First-principles data

PBEsol run on orthorhombic Mg3SeTe2 (Imm2, No. 44), +1.5% [100] uniaxial strain finished: lattice parameter along the a axis = 4.507 Å, lattice parameter b = 13.33 Å, unit cell dimension c = 6.173 Å, mass density = 3.646 g cm⁻³, mean nearest-neighbor separation = 2.651 Å, shortest bond length from Mg to its first coordination sphere = 2.577 Å
PBE+D3(BJ) run on Bi3SbTe6 (R3m), -3% biaxial strain in the (0001) plane finished: lattice parameter along the a axis = 4.222 Å, unit cell dimension c = 62.38 Å, mass density = 7.832 g cm⁻³, mean nearest-neighbor separation = 3.057 Å, shortest bond length from Bi to its first coordination sphere = 3.039 Å, maximum first-shell bond length around bismuth = 3.217 Å
PBE+D3(BJ) run on monoclinic ordered MoS0.75Se1.25 (Pm, No. 6), -1% [100] uniaxial strain finished: lattice parameter along the a axis = 5.529 Å, lattice parameter b = 3.235 Å, unit cell dimension c = 12.59 Å, mass density = 6.451 g cm⁻³, mean nearest-neighbor separation = 2.445 Å, shortest bond length from S to its first coordination sphere = 2.388 Å
PBEsol run on tetragonal Pt5CoFe4 (P4/mmm, No. 123) finished: lattice parameter along the a axis = 2.676 Å, unit cell dimension c = 18.62 Å, mass density = 15.66 g cm⁻³, mean nearest-neighbor separation = 2.650 Å, shortest bond length from Pt to its first coordination sphere = 2.631 Å, maximum first-shell bond length around platinum = 2.676 Å
PBE run on monoclinic ordered Ge0.5Si0.5O2 (P2_1, No. 4) finished: lattice parameter along the a axis = 5.036 Å, lattice parameter b = 8.559 Å, unit cell dimension c = 5.151 Å, mass density = 2.823 g cm⁻³
PBEsol run on hexagonal AlAg (P-6m2, No. 187) finished: lattice parameter along the a axis = 2.922 Å, unit cell dimension c = 4.375 Å, mass density = 6.923 g cm⁻³, mean nearest-neighbor separation = 2.762 Å
PBEsol run on orthorhombic Ni2Pt3CoFe2 (Pmm2, No. 25), under biaxial strain of +1% in the (001) plane finished: lattice parameter along the a axis = 3.744 Å, lattice parameter b = 3.757 Å, unit cell dimension c = 7.219 Å, mass density = 14.28 g cm⁻³, mean nearest-neighbor separation = 2.582 Å, shortest bond length from Pt to its first coordination sphere = 2.567 Å
PBE run on trigonal Be3Cd3SSe5 (P3m1, No. 156) finished: lattice parameter along the a axis = 3.949 Å, unit cell dimension c = 20.07 Å, mass density = 4.846 g cm⁻³, mean nearest-neighbor separation = 2.345 Å, shortest bond length from Se to its first coordination sphere = 2.210 Å, maximum first-shell bond length around selenium = 2.643 Å